Crystal; Space group; Case; Theory; Remark; Result
KSr2LaFe2Os2O12; P4/mmm; -; r2SCAN+U; -; "density 7.12 g/cm³; energy above competing phases 37 meV/atom"
orthorhombic Ni3IrO5; Cmcm; -; r2SCAN+U; the magnetic order is undecided; magnetic moment 0.00 μB per atom
La2Rh3C2; Cm; -; r²SCAN; -; magnetic moment 0.00 μB per atom
orthorhombic Mg2(CH2O2N)(BO3); Ama2; -; r2SCAN+rVV10; -; theoretical band gap 4.98 eV
YBiHfO5; P21/c; -; r2SCAN+rVV10; -; theoretical band gap 2.31 eV
orthorhombic Ti3Cr2PdGe3; Amm2; -; r²SCAN; -; "shear modulus 67 GPa; Young's modulus 170 GPa"
tetragonal Cu3CdAs4; I-42m; -; r2SCAN+rVV10; -; "density 6.00 g/cm³; energy above competing phases 287 meV/atom; cohesive energy 3.01 eV/atom; states at Fermi level 0.46 per eV per atom"
monoclinic RuIrTeO6; P2_1; -; r2SCAN+rVV10; -; volume 11.8 Å³ per atom
tetragonal MgGaAt5; I-4; -; r2SCAN+rVV10; -; "density 6.72 g/cm³; energy above competing phases 29 meV/atom"
monoclinic NaAgFe2S4; Pc; -; r²SCAN; -; formation energy -0.67 eV per atom
orthorhombic Sr3SnOSe4; Pmc2_1; -; r²SCAN; -; "density 4.83 g/cm³; energy above competing phases 17 meV/atom; cohesive energy 4.35 eV/atom"
GdTi4Fe5; P4/m; (101) surface; r²SCAN; -; work function 3.37 eV
tetragonal Hf2Co2Al; P4/mbm; -; r²SCAN; -; formation energy -0.37 eV per atom
tetragonal ScZr2Nb2Mn4Fe4Al2; I-4; -; r²SCAN; the magnetic order is undecided; magnetic moment 0.04 μB per atom
scheelite-type yttrium orthovanadate; I4_1/a; -; r²SCAN; -; magnetic moment 0.00 μB per atom
Hf3P4; P4/mmm; -; r2SCAN+rVV10; -; magnetic moment 0.00 μB per atom
pyrochlore Bi2Tc2O7; -; -; r2SCAN+rVV10; -; volume 12.8 Å³ per atom
chalcopyrite BeSnP2; -; -; the RPA on the bulk modulus (on r2SCAN's orbitals); -; bulk modulus by the RPA 84 GPa
rhombohedral Sr3ScTiO6; R-3c; -; r²SCAN; the magnetic order is undecided; "largest atomic moment 0.43 μB; magnetisation 0.00 T"
monoclinic La2AlO4; P2_1/c; -; r²SCAN; -; theoretical least direct gap 2.52 eV
Hf6Ge; Cmcm; -; r²SCAN; the magnetic order is undecided; lead of parallel spins over the best other order -4 meV per magnetic atom
RuRhAs2; Pmn21; -; PBEsol; -; bulk modulus 195 GPa
monoclinic Cu3NbO4; C2/c; -; r²SCAN; -; volume 13.0 Å³ per atom
monoclinic PtVSbS6; P2_1/m; -; r2SCAN+rVV10; -; "largest atomic moment 1.48 μB; magnetisation 0.00 T; lead of parallel spins over the best other order -97 meV per magnetic atom"